Computed values

1. SrIn2 (0001) surface (P63/mmc): r2SCAN+rVV10 γ_surf 0.86 J m-2
2. La3NbO7 (Pnma): r2SCAN highest principal lattice thermal conductivity (LTC) at 300 K from an r2SCAN phonon BTE calculation 2.28 W/mK
3. Al2GeTe (I-42d): HSEsol calculated smallest valence-to-conduction band separation at the same k-point 1.53 eV, calculated band gap with SOC 1.37 eV, volumetric mass density 4.02 g/cm³, formation energy with respect to competing phases 0 meV per atom
4. LaGaOSe2 (Pca21): r2SCAN fully quasi-harmonic mean linear thermal expansivity at T = 300 K computed with r2SCAN 10.8 ppm/°C, fraction of the positive contribution to thermal expansion canceled by modes with negative Grüneisen parameters at 300 K (r2SCAN) 0.00 %
5. Ca2Cu3Ga6 (P-62m): r2SCAN spectral bandwidth of optical hyperbolicity 0.00 eV, chroma in the L*a*b* color space 5, L* value 82, a* (+ red, − green) 0.00, color coordinate b* 5, lowest of the three principal plasma energies 3.35 eV
6. MnNi3Ga (I4/m): r2SCAN magnetic moment 0.92 Bohr magnetons per atom
7. CdTi2O5 (Cmcm), temperature: 300: Boltzmann equation in PET-MAD, on a structure that the potential relaxed and DFT didn't relative coherence contribution to the lattice thermal conductivity at 300 K (BTE, machine-learned potential) 29.11 %, 4ph share of the total scattering rate of heat-carrying phonons at 300 K (phonon BTE with an ML potential) 12.9 %, Λ50 at 300 K (phonon BTE, MLIP) 5.0 nm, κL along a at 300 K (MLIP, BTE) 3.73 W/mK, MLIP-BTE κl ∥ b at 300 K 2.27 W/mK, c-axis κ_lat at 300 K from Boltzmann transport with a machine-learned force field 2.52 W/mK
8. SnVO4 (I41md): r2SCAN+U volumetric mass density 5.90 g/cm³, formation energy with respect to competing phases 40 meV per atom
9. Hf2ZrGe2 (P4/mbm): r2SCAN modulus of rigidity (G) 89 GPa, Young's modulus (Y) 220 GPa
10. Y3Ru2Cu (P4/mmm): r2SCAN volumetric mass density 7.36 g/cm³, formation energy with respect to competing phases 7 meV per atom, cohesive energy 5.13 eV per atom, density of states at the Fermi level 0.53 per eV per atom
11. Mg3Se4O10Cl2 (C2/m): r2SCAN+U modulus of rigidity (G) 26 GPa, Young's modulus (Y) 65 GPa
12. MoMn3B4 (Pmm2): r2SCAN bulk modulus B 254 GPa
13. Ag6In (R-3): r2SCAN E_f 0.01 eV per atom
14. YPdAg (Pnma): r2SCAN+rVV10 magnetic moment 0.00 Bohr magnetons per atom
15. KLi2As (Pmmn): HSE06 calculated smallest valence-to-conduction band separation at the same k-point 1.37 eV
16. Ca2PBr (R-3m): r2SCAN+rVV10 mean atomic volume 26.7 Å3/atom